We ran r2SCAN on HSE06 geometries on the Mn_Hf defect in HfZrO4 in #7 (polar orthorhombic phase, Hf and Zr in alternate (001) planes, charge -2, spin 5/2, about C1 symmetry, nucleus: Zr with 7 O at 2.06 to 2.26 Å, 3.43 Å from the atom with the most spin) (remark: not checked against measurements) and found that its quadrupole coupling eQVzz/h of ⁹¹Zr is -16.3 MHz.
We ran transition-state theory on HSE06-D3(BJ)//r2SCAN+rVV10 on the reaction O-H* + ZnEt2 → O-ZnEt* + C2H6 (first ligand exchange) on bixbyite Y2O3(111) with a bridging hydroxyl coverage of 3.1 OH/nm² (A = 1.94 nm² per surface cell) (remark: r2SCAN+rVV10 missed its lab check on barriers) and found that its log10 of the rate constant of crossing the barrier in s⁻¹ (from the adsorbed state, 100 °C) is -2.1, its log10 of the rate constant of crossing the barrier in s⁻¹ (from the adsorbed state, 200 °C) is 1.0, its log10 of the rate constant of crossing the barrier in s⁻¹ (from the adsorbed state, 300 °C) is 3.1 and its log10 of the rate constant of crossing the barrier in s⁻¹ (from the adsorbed state, 400 °C) is 4.5.
We ran ωB97M-V//r2SCAN+rVV10 on the reaction Si* + 2 Al(C2H5)3(g) → [2 Al in Si's place, with 2 C2H5 adsorbed]* + Si(C2H5)4(g) at a top Si atom (originally bonded to 4 O) on a-SiO2 carrying 1.4 free OH nm⁻² (surface area of 1.45 nm² per cell) (remark: not checked against measurements; a state may be metastable; another Si also takes a fifth neighbour, which the equation doesn't show; one patch of a glass that a learned potential made; the site is in a strained three-membered ring; the surface is metastable, as it has a lower form) and found that its reaction energy of the conversion is -5.37 eV.
We ran rev-vdW-DF2 on an ordered monolayer of the sulfonic acid C10H5F17O3S (R-SO3H → RSO3* + ½ H2, R = 1H,1H,2H,2H-perfluorodecyl) on clean Al(111) (2.42 × 10¹⁴ molecules/cm², 1 per cell) (remark: this kind of calculation missed its lab check) and found that its monolayer thickness (from the uncoated surface's top atom to the molecules', not counting H) is 11.4 Å.
We ran DD-PBE0 on HSE06 geometries on the Tc_Al defect in sapphire (Al2O3) (charge +1, spin 3/2, about C3 symmetry, nucleus: Al with 6 O at 1.85 to 1.97 Å, 3.3 Å from the atom with the most spin, mean of 3 alike) and found that its quadrupole coupling eQVzz/h of ²⁷Al is 1.57 MHz and its net spin on the atom (in its Voronoi cell) is 0.004 electrons.
We ran optB88-vdW//rev-vdW-DF2 on SiH2I2(ads) → SiHI2(ads) + H(ads) on Si-terminated IrSi(011), axes b < a < c, at an Ir precoverage of 19.1 nm⁻² (in-plane cell area 1.57 nm²) (remark: not checked against measurements; it may split as it lands; the surface itself rearranges; an adsorbed state may be short-lived) and found that its reaction energy (each species adsorbed separately) is -1.86 eV.
When a single Pt adatom on monolayer MoSe2 (unreacted with the surface) is calculated with PBEsol (remark: the same calculation in r2SCAN+rVV10 missed its lab check; the program warned about an electronic state), the binding energy against the free atom (positive if bound) is 3.43 eV.
When the reaction 19/2 TiSi(s) + TiCpCl3(g) → 19/4 TiSi2(s) + 5 TiC(s) + 3/4 TiCl4(g) + 5/2 H2(g) is calculated with r2SCAN+rVV10//rev-vdW-DF2 (remark: this method missed its lab check, putting depositions too far uphill), the electronic reaction energy is -2.04 eV, the reaction free energy with each gas at 1 bar (200 °C) is -3.94 eV, the reaction free energy with each gas at 1 bar (300 °C) is -4.19 eV and the reaction free energy with each gas at 1 bar (400 °C) is -4.45 eV.
When an O atom (in OH; bonded to H, and to Si of the surface; donating an H bond to N) of reacted O3 (split into OH (with H from the slab, on Si), O (on Si) and O (on N)) on β-Si3N4(0001) with 6.0 Si-H and 6.0 NH per nm² (coverage 0.67 per nm²) is calculated with HSE06 ΔSCF on r2SCAN+rVV10 geometries (remark: not checked against measurements; other products may be lower), the core-level O 1s binding-energy shift (relative to O bonded to O in gaseous O3) is -5.26 eV.
We ran LDA + Kubo-Greenwood on PBEsol geometries on random substitution of aluminum by silicon in IrAl in #221 (mean over directions with stationary atoms, defect-to-lattice-site ratio 11.8:100, or 24% of the aluminum positions) (remark: the extrapolation to zero broadening is over 20% unsure; may be somewhat high, as the method gives the perfect crystal a resistivity too; a cell changed shape, which a film might not allow) and found that its residual resistivity is 8.1 μΩ cm and its residual resistivity per defect concentration is 0.69 μΩ cm per % of sites.
When the Ir_Ge defect in rutile GeO2 in #136 (M_tot = 2 μ_B at q = +1, M_tot = 1 μ_B at q = 0) is calculated with HSE06 (remark: such values missed their lab check), the emission width at 0 K (electron capture at charge +1) is 0.57 eV and the emission width at 0 K (hole capture at charge 0) is 0.56 eV.
When gaseous WF2(NH2) (name: amidodifluorotungsten) is calculated with G0W0@ωB97X-D3(BJ)//ωB97X-D3(BJ) (remark: not checked against measurements; a ground state's spin is unsure), the binding energy of occupied level 13 (counted from the highest, with levels of like energy grouped) is 36.0 eV and the binding energy of occupied level 14 (counted from the highest, with levels of like energy grouped) is 36.7 eV.
When the reaction MoH2Cp2* → MoH2(Cp)* + (Cp)* on Mo(110) is calculated with RPBE//rev-vdW-DF2 (remark: it probably has a faster way to split), the energy of the transition state relative to the gas-phase reactant is -2.17 eV.
When an In atom (bonded to 5 O; 3.00 Å from the defect) at interstitial H (charge +1; as a hydroxyl; nearest metals In at 2.7 Å, In at 2.8 Å, In at 3.0 Å, Ga at 3.2 Å and Ga at 3.3 Å) in amorphous InGaZnO4 of low density (5.53 g/cm³) is calculated with r2SCAN (remark: not checked against measurements; a learned potential made the glass; includes a lasting rearrangement of the glass; without the cell's charged background, about 0.2 eV higher per unit of positive charge; with the core hole its sign may differ), the initial-state In 1s binding-energy shift (relative to its element's mean in the defect-free film) is 0.60 eV and the initial-state In 1s binding-energy shift (relative to the same atom without the defect) is 0.21 eV.
When interstitial K in B-Nb2O5 in C2/c is calculated with DD-RSH-CAM, the distance from the K atom to its nearest neighbour, O (charge +1) is 2.27 Å and the distance from the K atom to its nearest neighbour, O (charge 0) is 2.26 Å.
We ran RPBE on an F interstitial at the coincidence-lattice interface between NiAl(110) and N-terminated wurtzite AlN(000-1) (one solute per 0.93 nm² of interface, lattice-matched at 8:11 surface cells with a 12.4° twist, mismatch strain of 3.7% and -2.7% taken up by AlN) (remark: not checked against measurements; an idealized interface, with no sites tried inside the AlN) and found that its segregation energy from an interstitial site in bulk NiAl (negative if bound) (most stable site) is -3.51 eV.